DFT results

When the reaction O-H* + MoCl5 → O-MoCl4* + HCl (with that O pulled off the surface) on (-111) facet of monoclinic HfO2 bearing 2.3 terminal and 2.3 bridging hydroxyl (OH) groups per square nanometer (1.31 nm² cell, gas at 10 Pa) is calculated with transition-state theory on HSE06-D3(BJ)//r²SCAN+rVV10 (remark: r2SCAN+rVV10 missed its lab check on sticking probabilities; a lower path may exist; other bonds change too; with estimated vibrations), the log10(k_−1/s⁻¹) for the reverse step at 250 °C is -1.3 and the log10 of the reaction probability at 250 °C is 0.0.
When the reaction Mo(CO)6 → Mo(CO)5* + CO* at a full inhibitor layer of benzenethiol (bound by PhSH → C6H5S* + ½ H2; 2.8 per nm²), less one molecule per cell, on bare TiN(100) (1.78 nm² cell) is calculated with optB88-vdW//r²SCAN+rVV10 (remark: not checked against measurements; the inhibitors move aside, over an unknown barrier), the transition-state energy relative to the separated reactants is -0.03 eV, the ΔETS, inhibited minus uninhibited surface, each at its best site is 0.79 eV and the final-state energy with products adsorbed, relative to reactants at infinite separation is -0.97 eV.